DFT results

According to HSE06 on r2SCAN geometries, a Ga atom (bonded to 4 O; 3.88 Å from the defect) at an O vacancy holding one H (charge +1; as H on metal; the missing O was bonded to 1 Ga and 3 Zn; nearest metals Ga at 1.8 Å, Zn at 2.1 Å, Zn at 2.3 Å, Zn at 2.8 Å and Zn at 2.9 Å) in amorphous InGaZnO4 (cooled at 270 K/ps) (remark: such values missed their lab check; a learned potential made the glass; the sign means little, as η is near 1) has a C_Q(⁷¹Ga) of 10.6 MHz.